K$_{2}$B$_{10}$O$_{14}$(OH)$_{4}$·H$_{2}$O [P$\bar{1}$] | r2SCAN | K 3p PDOS per atom integrated over occupied states 6.0 | VBM-referenced center of mass of the occupied K 3p partial DOS -10.59 eV | H 1s PDOS per atom integrated over occupied states 0.4 | VBM-referenced center of mass of the occupied H 1s partial DOS -6.25 eV | B 2p PDOS per atom integrated over occupied states 1.1 | VBM-referenced center of mass of the occupied B 2p partial DOS -4.68 eV
Ga$_{4}$Rh$_{4}$Ba$_{3}$ [I$\bar{4}$3m] | r2SCAN | Ba 5p PDOS per atom integrated over occupied states 5.9 | occupied Ba 5p band center relative to the Fermi level -13.61 eV | Rh 4d PDOS per atom integrated over occupied states 8.5 | occupied Rh 4d band center relative to the Fermi level -2.21 eV | Ga 4s PDOS per atom integrated over occupied states 1.4 | occupied Ga 4s band center relative to the Fermi level -6.29 eV
SnZnO$_{3}$ [R$\bar{3}$c] | r2SCAN | Zn 3d PDOS per atom integrated over occupied states 9.9 | VBM-referenced center of mass of the occupied Zn 3d partial DOS -4.38 eV | Sn 5s PDOS per atom integrated over occupied states 0.6 | VBM-referenced center of mass of the occupied Sn 5s partial DOS -6.57 eV | Sn 5p PDOS per atom integrated over occupied states 0.9 | VBM-referenced center of mass of the occupied Sn 5p partial DOS -4.02 eV
PdAsS [Pca21] | r2SCAN | Pd 4d PDOS per atom integrated over occupied states 9.0 | occupied Pd 4d band center relative to the Fermi level -3.89 eV | As 4s PDOS per atom integrated over occupied states 1.7 | occupied As 4s band center relative to the Fermi level -11.26 eV | As 4p PDOS per atom integrated over occupied states 3.1 | occupied As 4p band center relative to the Fermi level -4.33 eV
Rb2Y2PaTe6 [C2/m] | r2SCAN+rVV10 | Rb 4p PDOS per atom integrated over occupied states 6.0 | VBM-referenced center of mass of the occupied Rb 4p partial DOS -11.92 eV | Y 4d PDOS per atom integrated over occupied states 1.8 | Pa 6d PDOS per atom integrated over occupied states 2.5 | Pa 5f PDOS per atom integrated over occupied states 1.8 | VBM-referenced center of mass of the occupied Pa 5f partial DOS -0.72 eV
Ac$_{2}$PbSi$_{2}$S$_{8}$ [Cc] | r2SCAN+rVV10 | Pb 6s PDOS per atom integrated over occupied states 2.0 | VBM-referenced center of mass of the occupied Pb 6s partial DOS -6.60 eV | Pb 6p PDOS per atom integrated over occupied states 1.4 | Ac 6d PDOS per atom integrated over occupied states 1.7 | Ac 5f PDOS per atom integrated over occupied states 0.4 | VBM-referenced center of mass of the occupied Ac 5f partial DOS -2.54 eV
Zn$_{6}$Pt$_{2}$Mn [C2/m] | r2SCAN | Mn 3d PDOS per atom integrated over occupied states 5.6 | occupied Mn 3d band center relative to the Fermi level -3.41 eV | Pt 5d PDOS per atom integrated over occupied states 9.3 | occupied Pt 5d band center relative to the Fermi level -3.82 eV | Zn 3d PDOS per atom integrated over occupied states 10 | occupied Zn 3d band center relative to the Fermi level -7.88 eV
PdRu$_{6}$Ta$_{5}$ [Immm] | r2SCAN | Ta 5d PDOS per atom integrated over occupied states 3.7 | occupied Ta 5d band center relative to the Fermi level -3.63 eV | Ru 4d PDOS per atom integrated over occupied states 7.3 | occupied Ru 4d band center relative to the Fermi level -3.29 eV | Pd 4d PDOS per atom integrated over occupied states 9.2 | occupied Pd 4d band center relative to the Fermi level -3.58 eV
Ga$_{12}$Pt$_{7}$Y$_{2}$ [P$\bar{6}$] | r2SCAN | Y 4d PDOS per atom integrated over occupied states 1.9 | occupied Y 4d band center relative to the Fermi level -3.03 eV | Pt 5d PDOS per atom integrated over occupied states 8.9 | occupied Pt 5d band center relative to the Fermi level -4.19 eV | Ga 4s PDOS per atom integrated over occupied states 1.1 | occupied Ga 4s band center relative to the Fermi level -7.32 eV
PdIn3Sn [C2/m] | r2SCAN | Sn 5s PDOS per atom integrated over occupied states 1.5 | occupied Sn 5s band center relative to the Fermi level -6.71 eV | Sn 5p PDOS per atom integrated over occupied states 2.4 | occupied Sn 5p band center relative to the Fermi level -2.93 eV
Sn$_{2}$GaMg [P4/mmm] | r2SCAN | Ga 4s PDOS per atom integrated over occupied states 1.5 | occupied Ga 4s band center relative to the Fermi level -4.80 eV | Ga 4p PDOS per atom integrated over occupied states 1.6 | occupied Ga 4p band center relative to the Fermi level -4.58 eV | Sn 5s PDOS per atom integrated over occupied states 1.6 | occupied Sn 5s band center relative to the Fermi level -6.79 eV
Sn$_{2}$Ag$_{4}$La$_{3}$ [C2/m] | r2SCAN | Sn 5s PDOS per atom integrated over occupied states 1.4 | occupied Sn 5s band center relative to the Fermi level -7.31 eV | Sn 5p PDOS per atom integrated over occupied states 3.2 | occupied Sn 5p band center relative to the Fermi level -1.79 eV